First-principles data

Compound & System & Theory & Remark & Result \\
\hline
NH$_{2}$/OH/NH-terminated a-Si$_{2}$N$_{2}$O (1.7, 3.4 and 3.4 groups/nm², respectively) & etch step (*N)(*O)2Si(NH2) + HCl(g) → (*N)(*O)2SiCl + NH3(g) (HCl replacing NH2), 1.18 nm² slab cell, reaction at the Si with starting bonds of 1.63 and 1.64 Å to O and 1.71 and 1.72 Å to N, of which the 1.71 Å one is cleaved & transition-state theory on rev-vdW-DF2//r²SCAN+rVV10 & r2SCAN+rVV10 missed its lab check on barriers; a higher saddle may lie on the way; its edge-sharing tetrahedra may be unusually reactive; one patch of a glass that a learned potential made; one site of one small amorphous model; the saddle covers only a later part of the step; the surface is metastable, as it has a lower form & log base 10 of the number of barrier crossings per second per open site from the gas at 25 °C and 1 Torr 2.3; log base 10 of the number of barrier crossings per second per open site from the gas at 250 °C and 1 Torr 2.1; log base 10 of the number of barrier crossings per second per open site from the gas at 600 °C and 1 Torr 2.1 \\
Si vacancy near the interface of nitrided SiO$_{2}$ on the polar faces of 4H-SiC & 3.2 Å into the 4H-SiC from interface 1, the Si face, (0001), of 4H-SiC against nitrided SiO2, at a site bonded to 4 C & HSE06 & one site in one model; this method missed its lab check & (-2/-3) charge transition level above the VBM of 4H-SiC 2.77 eV; ε(-2/-3) relative to the conduction band minimum of 4H-SiC, measured downward 0.37 eV; -2/-3 CTL referenced to the VBM of amorphous SiO$_{2}$ 5.29 eV; CTL (-2/-3) depth below the a-SiO$_{2}$ CBM 2.18 eV \\
gas-phase protolysis TaH2Cp2Cl + HCl → TaHCp2Cl2 + H2 & - & ωB97M-V//ωB97X-D3(BJ) & - & Eckart tunnelling factor κ at 100 °C for the highest TS 1; Eckart tunnelling factor κ at 200 °C for the highest TS 1; Eckart tunnelling factor κ at 300 °C for the highest TS 1; Eckart tunnelling factor κ at 400 °C for the highest TS 1 \\
the reaction CH3NH2* → CH3* + NH2* on Al/Ru-terminated RuAl(110) & - & rev-vdW-DF2 & - & length of the breaking C-N bond in the transition state 1.94 angstrom; imaginary frequency of the transition state (magnitude, rigid slab) 663 cm⁻¹; Bader charge on the adsorbate in the transition state (net) -0.34 e; E$_{ZPE}$(TS) − E$_{ZPE}$(IS) -0.18 eV \\
amorphous Ta$_{50}$C$_{25}$N$_{25}$ with one added Ge atom & initially placed in the largest voids and relaxed, averaged over sites & PBEsol on r²SCAN geometries & the same calculation in r2SCAN missed its lab check; a learned potential made the glass; some hops end in hardly any well; the glass settled further at some sites; single hops understate the barrier to diffusion & minimum single-hop barrier 2.15 eV; saddle-point energy of the lowest-barrier hop relative to bulk Ge 2.83 eV \\
a 4-layer stack of GaSe in AbbA CaaC AbbA BccB stacking & sites lettered from the bottom, anions in capitals & r²SCAN+rVV10 & - & interplanar spacing across the van der Waals gap between layers 1 and 2 from the bottom 3.309 angstrom; interplanar spacing across the van der Waals gap between layers 2 and 3 from the bottom 3.304 angstrom; interplanar spacing across the van der Waals gap between layers 3 and 4 from the bottom 3.308 angstrom \\
Sr-doped polar orthorhombic HfO$_{2}$ (Pca2₁) with Sr on 6.25% of cation sites and charge-compensating vacancies on 3.12% of O sites & (001) layer under equibiaxial strain of 0%, one Hf$_{30}$Sr$_{2}$O$_{62}$ special quasi-random cell, domain-wall-free switching with interchange of spacer and polar sublayers & LDA & not checked against measurements & polarisation switching barrier 73.0 meV per formula unit; energy of the polarization-reversed state with respect to the starting state, for a fixed dopant arrangement 57.6 meV per formula unit; P$_{sp}$ (half the switching charge along c) 49.1 μC cm⁻² \\
SrTiO$_{3}$ with an amorphous structure & reaction Sr-O + HF → Sr-F + H-O of one molecule with one Sr-O bond, one scissile bond of 2.66 Å picked for a low-energy TS, attacked Sr centre bearing 7 O, departing O bearing 1 Ti and 3 Sr at 81°, 107° and 136° to the scissile bond & r²SCAN on r²SCAN+rVV10 geometries & the same calculation in r2SCAN+rVV10 missed its lab check on reaction energies; a learned potential made the glass; other bonds change too; the search is unsure in glasses with a metal; the molecule falls apart with no barrier; the attacked bond doesn't fully break & reaction energy ΔE referenced to the isolated molecule and the bare glass, negative if favorable -1.35 eV \\